DFT results

Q: What does optB88-vdW give for SnSe (Cmcm) (-1.5% uniaxial strain along [100], other dimensions held)?
A: The conduction-band effective mass is 0.23 m_0.

Task: estimate the r²SCAN+rVV10 result for Al8Te2Se3S3 (P3m1, No. 156).
Answer: conduction-band effective mass 0.65 m_0

Task: estimate the WC result for LiCl (P63/mmc, No. 194).
Answer: conduction-band effective mass 0.46 m_0

Q: What does r2SCAN give for ZrGeSi2O8 (C2/m) (+2.4% biaxial strain in the (001) plane)?
A: The conduction-band effective mass is 1.19 m_0.

Q: What does LDA give for ordered Sn0.5Ge0.5N (Ima2, No. 46) (-2.25% biaxial strain in the (001) plane)?
A: The conduction-band effective mass is 0.26 m_0.

Q: What does GLLB-SC give for Pb3ZrTi2O9 (Pmm2) (remark: doubtful)?
A: The conduction-band effective mass is 1.56 m_0.

Task: estimate the PBE result for Bi2TiWO8 (C2, No. 5) (-1.2% uniaxial strain along [010]).
Answer: conduction-band effective mass 0.86 m_0

Q: What does PBEsol give for ordered AlAs0.2Sb0.8 (R3m, No. 160)?
A: The conduction-band effective mass is 0.11 m_0.

Task: estimate the GFN1-xTB (tight binding) result for zinc-blende SiGe (F-43m).
Answer: conduction-band effective mass 0.30 m_0

Q: What does r²SCAN+D3(BJ) give for HfS2 (P-3m1) (on the lattice of HfSe2)?
A: The conduction-band effective mass is 0.76 m_0.

Task: estimate the PBE result for InGaO3 II (at 1.5 GPa).
Answer: conduction-band effective mass 0.19 m_0

Task: estimate the mBJ result for Cu2PbO2 (C2/c) (+2.25% shear strain between [001] and [010]).
Answer: conduction-band effective mass 0.46 m_0